We ran r2SCAN meta-GGA on an O atom (bonded to 4 Zn; 2.95 Å from the defect) at interstitial H (charge -1; as H on metal; nearest metals Zn at 1.7 Å, Zn at 1.8 Å, Zn at 1.9 Å, Zn at 2.6 Å and Zn at 3.3 Å) in amorphous Ga-Zn oxide (Ga:Zn = 1:2) (remark: not checked against measurements; a learned potential made the glass; usually not the lowest form at this charge; without the cell's charged background, about 0.2 eV higher per unit of positive charge; with the core hole its sign may differ) and found that its initial-state oxygen 1s core-electron binding energy minus its mean value in the film without defects is -0.17 eV and its O 1s binding energy shift without final-state effects, relative to the same atom in the absence of the defect is 0.00 eV.

We ran r2SCAN meta-GGA on an O atom (neighbours Ga at 1.86 Å (which has 5 O), Ga at 1.88 Å (4 O), Zn at 2.03 Å (5 O); 3.64 Å from the defect) at interstitial H (charge -1; as H on metal; nearest metals Zn at 1.6 Å, Zn at 1.8 Å, Ga at 3.1 Å, Ga at 3.2 Å and Zn at 3.3 Å) in non-crystalline Ga-Zn oxide of metal composition Ga:Zn = 1:1 (remark: not checked against measurements; a learned potential made the glass; usually not the lowest form at this charge; without the cell's charged background, about 0.2 eV higher per unit of positive charge; with the core hole its sign may differ) and found that its initial-state oxygen 1s core-electron binding energy minus its mean value in the film without defects is -0.56 eV and its O 1s binding energy shift without final-state effects, relative to the same atom in the absence of the defect is -0.56 eV.